Computed values

Formula	Case	Functional	Bader charge of the Sn atom [e]	Total net charge on the ligands (Bader) [e]	Outward atomic displacement of Sn [Å]	Shortest bond length between the Sn atom and the surface [Å]	no. of Sn-surface bonds left
SnF4(001) facet	top Sn atom (originally bonded to 6 F) carrying 1 dmae (the surface has 1 F fewer; dmae = 2-dimethylaminoethoxide), 1.65 nm² cell	r2SCAN+rVV10	2.68	-0.25	0.25	2.11	4